First-principles data

WS2, W primary knock-on atom (PKA), 2H polytype, bonded to 6 S, 150-atom supercell at 0 K, r2SCAN+rVV10 lattice, recoil along [-1 0.73 0.27 -0.02], 55° off a bond direction, passing 0.8 Å from the W atom 3.1 Å ahead, single trajectory at 51.4 eV recoil
functional: HSE06 on r²SCAN geometries
remark: not checked against measurements
excess energy of the relaxed damaged cell over the undamaged cell: 14.53 eV